Simulation summary

formula & symmetry & case & method & remark & result \\
\hline
tetragonal GeO$_{2}$ & - & N substitutional on O, charge -1, atom: Ge with 1 N at 1.82 Å and 5 O at 1.90 to 1.94 Å, 1.8 Å from the defect & r2SCAN ΔSCF & such values missed their lab check & Ge 2p core-level shift relative to the perfect crystal -0.92 eV; Ge 2p initial-state CLS vs. defect-free bulk -0.83 eV; final-state contribution to the Ge 2p core-level shift relative to the perfect crystal -0.09 eV \\
AlCl3 adsorbed on AlN(0001), with OH on three in four of the top Al atoms and H2O on the rest & - & coverage 1.00 per nm², intact & r2SCAN+rVV10 & the slab has an unscreened polarization field; the surface is metastable, as it has a lower form; a bond of the surface opens & net charge of the adsorbed species by Bader partitioning 0.17 e; adsorbate-induced shift of the vacuum level 1.86 eV \\
amorphous InGaZnO$_{4}$ (a-InGaZnO$_{4}$) & - & O atom (neighbours Zn at 1.97 Å (which has 2 O), Zn at 2.01 Å (4 O), In at 2.20 Å (6 O), In at 2.23 Å (6 O); 2.42 Å from the defect) at an O vacancy holding one H (charge -1; as H on metal; the missing O was bonded to 1 Ga and 2 Zn; nearest metals Ga at 1.7 Å, Zn at 1.9 Å, Zn at 2.1 Å, Ga at 3.2 Å and Ga at 3.6 Å) & r²SCAN & such values missed their lab check; a learned potential made the glass; it may ionize in a larger cell; metals trap two of the electrons, and in HSE06 such forms are almost never as stable as charge +1 & C_Q (e²qQ/h) of ¹⁷O 2.97 MHz; η$_{Q}$ 0.33 \\
Be–La pair (neutral atoms, isolated) & - & for the lowest state found, signed by the polarity of the lanthanum end & scalar-relativistic r2SCAN & - & dipole moment at a separation of 0.4 Å 2.04 D; dipole moment at a separation of 0.45 Å 4.54 D; dipole moment at a separation of 0.5 Å 3.07 D; dipole moment at a separation of 0.6 Å -1.42 D; dipole moment at a separation of 0.7 Å -0.22 D; dipole moment at a separation of 0.8 Å 1.15 D \\
adsorbed (CH3)2NNH2 on Rh(111) with preadsorbed NH at 7.9 per nm² & - & lateral cell area: 1.01 nm² & r2SCAN+rVV10//rev-vdW-DF2 & the same calculation in rev-vdW-DF2 missed its lab check on clean surfaces; the slab's lower magnetic state isn't used; it binds differently on the clean surface & adsorption energy difference from the bare surface (positive if weaker) 1.24 eV \\
the gas-phase reaction GaF3(PH3) → GaF3 + PH3 & - & - & ωB97M(2)//PBE0-D3(BJ) & this method missed its lab check & ΔH$_{diss}$(298 K) of the bond 83.7 kJ/mol \\
aqueous conversion of [Cu(NO3)2(H2O)2]⁻ (tetrahedral, singlet, ligand bound by 2 O) to [Cu(NO3)2(H2O)]⁻ (T-shaped, singlet, ligand bound by 2 O) & - & balanced by liquid water; ligand, in any protonation state: nitrate & LC-ωPBE-D3(BJ)/SMD//B3LYP-D4 with no outer waters & not checked against measurements & standard Gibbs energy change (ΔG°, 25 °C) -10.5 kJ/mol \\
cubic BN & - & Ni substitutional on B, ground-state configuration in each charge state & r²SCAN & not checked against measurements & lowest eigenvalue of the elastic dipole tensor in charge state -1, with the Fermi level at the VBM (positive for lattice expansion) 20.5 eV; middle principal elastic dipole moment at charge -1, Fermi level at VBM (sign convention: positive expands the crystal) 20.5 eV; highest elastic dipole principal value for the defect with charge -1, Fermi level at the top of the valence band (expansion positive) 28.0 eV \\
a 5-atom In cluster on Ru(0001), with a full layer of H in fcc hollows & - & lowest form found, unreacted with the surface & GGA-PBEsol & the same calculation in r2SCAN+rVV10 missed its lab check; a larger cell may hold a lower, longer shape & binding energy per atom relative to isolated adatoms (positive = bound) 0.10 eV; E_(N−1) + E$_{1}$ − E$_{N}$ (adsorbed clusters and isolated adatom) 0.18 eV; E$_{b}$ = (E$_{slab}$ + n E$_{atom}$ − E$_{cluster}$/slab)/n 2.66 eV; E$_{frag}$ (3 + 2 atoms, fragments adsorbed) 0.20 eV \\
bare W(110) & - & pentanenitrile adsorbed, 1.13 nm² cell & rev-vdW-DF2//r2SCAN+rVV10 & this method missed its lab check on desorption & adsorption energy for molecular (undissociated) adsorption, negative if favorable -3.66 eV \\
HfCl3 adsorbed on Hf/N-terminated HfN(100) & - & - & detailed balance with unit sticking on RPBE//rev-vdW-DF2 & the same calculation in rev-vdW-DF2 missed its lab check on binding energies & base-10 logarithm of the desorption rate constant in s⁻¹ at 200 °C -8.0; base-10 logarithm of the desorption rate constant in s⁻¹ at 300 °C -3.4; base-10 logarithm of the desorption rate constant in s⁻¹ at 400 °C -0.3 \\
Ir & #225 & Mo in solid solution & optB86b-vdW on r2SCAN geometries & the same calculation in r2SCAN missed its lab check on differences between solutes; this route is in doubt & activation energy for vacancy-mediated diffusion at equilibrium, referenced to the most stable site 4.66 eV \\
gas-phase dissociation AlMe(acac) → AlMe + acac & - & acac: acetylacetonato & B2GP-PLYP-D3(BJ)//ωB97X-D3(BJ) & not checked against measurements & energy required to break the bond at T = 0 K 4.17 eV \\
zincblende SiC & - & Ga substitutional on Si, -1 charge state, excluding phonon scattering by free carriers & PBEsol (partly with r2SCAN force constants) + T-matrix and Boltzmann transport & the same calculation in r2SCAN missed its lab check on dopants that give free carriers; the defect's scattering is probably a little low; may not be converged in the phonon mesh & threshold defect concentration (10% decrease in lattice thermal conductivity κ$_{lat}$, 300 K) 3.8e+18 cm⁻³; threshold defect concentration (50% decrease in lattice thermal conductivity κ$_{lat}$, 300 K) 9e+19 cm⁻³ \\
gas-phase dissociative ionization e⁻ + LaCl2(SMe) → LaCl(SMe) + Cl⁺ + 2 e⁻ & - & - & CCSD(T)//ωB97X-D3(BJ) & not checked against measurements & 0 K thermochemical threshold energy 18.22 eV \\
gas-phase reaction ZrCl2 → ZrCl + Cl & - & - & a collision-limit estimate on ωB97M-V//PBE0-D3(BJ) & not checked against measurements; a ground state's spin is unsure; spin-orbit coupling is treated only roughly & maximum possible log10 k∞ at 200 °C, k∞ in s⁻¹ -41.8; maximum possible log10 k∞ at 300 °C, k∞ in s⁻¹ -31.7; maximum possible log10 k∞ at 400 °C, k∞ in s⁻¹ -24.7 \\
one W atom on a free-standing graphene membrane with a H-terminated nanopore made by removing one six-membered ring, with 6 rim atoms bearing one H each & - & - & r2SCAN+rVV10 & not checked against measurements; a trap on the path costs more to leave & penetration barrier through the sheet from the landing site 0.65 eV \\
initially bare wurtzite ZnO(10-10), after adsorbing 6.0 HBr per nm² & - & removal of one surface atom as ZnBr2(g), 1.34 nm² cell & rev-vdW-DF2//r2SCAN+rVV10 & not checked against measurements; a rebuilt layer, which a real surface needn't reach; an upper bound & E$_{removal}$ (easiest site found, any ligands from the surface) 1.27 eV \\
amorphous Al$_{2}$O$_{3}$ with 7.2 OH/nm² & - & inhibitor layer of CF3COOH (bound by CF3COOH + OH* → C2O2F3* + H2O), A = 1.11 nm², θ = 0.9 molecules nm⁻² & r2SCAN+rVV10 & one patch of a glass that a learned potential made; the slab has a lower form & slab HOMO energy vs. vacuum -6.74 eV; lowest unoccupied state of the slab, referenced to vacuum -2.13 eV \\
[Zn(H$_{2}$O)$_{6}$]²⁺ + C$_{2}$H$_{3}$N$_{4}$⁻ = [Zn(C$_{2}$H$_{3}$N$_{4}$)(H$_{2}$O)$_{5}$]⁺ + H$_{2}$O (aqueous) & - & ligand, in any protonation state: 3-amino-1,2,4-triazole & LC-ωPBE-D3(BJ)/SMD//B3LYP-D4 with no outer waters & the same calculation in ωB97M-V/SMD missed its lab check; the method's mean absolute error on like measurements is 8.8 log units & log10 of the stability constant at 25 °C 9.9 \\
gas-phase dissociation Ir(NMe2) → Ir + NMe2 & - & - & PBE0-D3(BJ)//ωB97X-D3(BJ) & not checked against measurements & energy required to break the bond at T = 0 K 2.72 eV \\
gas-phase protolysis Ru(C2H5)Cp(CO)2 + CH3OH → Ru(CH3O)Cp(CO)2 + C2H6 & - & - & transition-state theory with Eckart tunneling on r2SCAN-D4//ωB97X-D3(BJ) & the same calculation in ωB97M-V missed its lab check on rates & log10 of the bimolecular rate constant in cm³/(molecule·s) at 100 °C (high-pressure limit) -39.5; log10 of the bimolecular rate constant in cm³/(molecule·s) at 200 °C (high-pressure limit) -34.3; log10 of the bimolecular rate constant in cm³/(molecule·s) at 300 °C (high-pressure limit) -30.8; log10 of the bimolecular rate constant in cm³/(molecule·s) at 400 °C (high-pressure limit) -28.4 \\
amorphous indium gallium oxide with an atomic In:Ga ratio of 2:1 & - & O atom (neighbours Ga at 1.93 Å (which has 5 O), In at 2.11 Å (6 O), In at 2.18 Å (5 O); 1.87 Å from the defect) at an O vacancy (charge +2; the missing O was bonded to 3 In and 1 Ga; nearest metals Ga at 2.1 Å, In at 2.2 Å, In at 2.6 Å, In at 2.6 Å and Ga at 3.3 Å) & r²SCAN & not checked against measurements; a learned potential made the glass; without the cell's charged background, about 0.2 eV higher per unit of positive charge; with the core hole its sign may differ & initial-state O 1s binding energy relative to the average for oxygen in the defect-free film 0.62 eV; defect-induced initial-state shift in the O 1s binding energy of the same atom 0.81 eV \\
the sublimation 1/2 Al2(NEt2)2(tBu)2H2(s) → AlC8H20N(g) & - & molecular crystal, space group P21/c, 2 formula units per primitive cell, hypothetical packing copied from the Ga analogue & PBE0-D4//rev-vdW-DF2 & the same calculation in rev-vdW-DF2 missed its lab check on differences between like compounds & electronic sublimation energy (no vibrational corrections) 172.7 kJ/mol; molar enthalpy of sublimation at T = 298 K, taken as the electronic sublimation energy minus 2RT 167.8 kJ/mol \\